Computed values

* cubic AgSe$_{2}$ (space group No. 205): r2SCAN enthalpy of formation -0.1 eV per atom